First-principles data

Q: What does r2SCAN give for a palladium-for-osmium substitution in AlOs (Pm-3m)?
A: The Pd Bader charge is -1.41 e, the local magnetic moment on Pd is 0 μ_B, the Ω_rel is 0.9 Å³, the minimum Pd-Al distance is 2.63 Å and the minimum Pd-Os distance is 3.00 Å.

Task: estimate the PBEsol on rescaled r2SCAN geometries result for an unsupported 0.21-nm-thick nanosheet with (11-20) faces, made of Al3Pd2 (P-3m1) (1 atomic layer, 300 K, current along [1-100]) (remark: not checked against measurements).
Answer: G_ball/W (ΔEF = -0.2 eV) 2.53 G₀/nm, G_ball/W (ΔEF = -0.1 eV) 2.68 G₀/nm, G_ball/W (ΔEF = +0.1 eV) 2.98 G₀/nm and G_ball/W (ΔEF = +0.2 eV) 2.86 G₀/nm

Task: estimate the G0W0@ωB97X-D3(BJ)//ωB97X-D3(BJ) result for gaseous HiPr-fmd (name: N,N'-diisopropylformamidine) (remark: not checked against measurements).
Answer: binding energy of the occupied level numbered 17 from the HOMO, degenerate sets counted once 20.4 eV, binding energy of the occupied level numbered 18 from the HOMO, degenerate sets counted once 22.3 eV, binding energy of the occupied level numbered 19 from the HOMO, degenerate sets counted once 24.0 eV, binding energy of the occupied level numbered 20 from the HOMO, degenerate sets counted once 24.8 eV, binding energy of the occupied level numbered 21 from the HOMO, degenerate sets counted once 27.3 eV and binding energy of the occupied level numbered 22 from the HOMO, degenerate sets counted once 29.3 eV

Q: What does r2SCAN+rVV10//rev-vdW-DF2 give for the reaction CH3N(CH)CHC(CH2)O* → CH3NCHC(CH2)O* + CH* on Ni/Si-terminated NiSi(010) (axes b < a < c) (remark: the same calculation in rev-vdW-DF2 missed its lab check)?
A: The activation energy (Ea) relative to the adsorbed reactant state is 1.23 eV.